{"compound": "a-SiO2 with a surface OH coverage of 4.1 per nm²", "system": "reaction C6H15Si* + H2 → C6H16Si + H* at a full inhibitor layer of butyl(dimethylamino)dimethylsilane (bound by SiMe2(nBu)(NMe2) + H* → SiC6H15* + C2H7N; 2.1 per nm²), lateral cell area: 1.45 nm²", "method": "r2SCAN+rVV10", "remark": "one patch of a glass that a learned potential made; the slab has a lower form", "transition-state Bader charge of the reacting O atom [e]": -1.54, "transition-state Bader charge of the reacting Si atom [e]": 2.92}
{"compound": "a-HfO2 with a surface OH coverage of 6.7 per nm²", "system": "reaction O-H* + Hf(OiPr)4 → O-Hf(OiPr)3* + iPrOH (Hf(OiPr)4 = tetraisopropoxohafnium) at a full inhibitor layer of (dimethylamino)trimethylsilane (bound by SiMe3(NMe2) + H* → SiC3H9* + C2H7N; 2.5 per nm²), lateral cell area: 1.19 nm²", "method": "optB88-vdW//r2SCAN+rVV10", "remark": "not checked against measurements; a surface atom is drawn up, over an unknown barrier; one patch of a glass that a learned potential made; the top may be a constrained point on the way into the layer", "ETS − E(separated reactants) [eV]": -0.25, "inhibitor-induced shift in transition-state energy (inhibited minus uninhibited surface, each at its best site) [eV]": 2.34}